Computed values

- IrRuSi2 [Pmn2_1, #31]: PET-OMat-S (machine-learned potential) Hill shear modulus 110.2 GPa, modulus of elasticity (Hill average) 283.4 GPa, ν (Hill average) 0.286, longitudinal sound velocity vl (polycrystalline) 5.929 km s⁻¹, transverse elastic wave velocity in the polycrystal 3.247 km s⁻¹, Debye temperature ΘD from the average sound velocity 448.5 K